Simulation summary

1. CrFe2Li3O6 (C2/m): r2SCAN+U energy of formation -2.09 eV per atom
2. AcRhTe (P213): r2SCAN+rVV10 energy of formation -1.00 eV per atom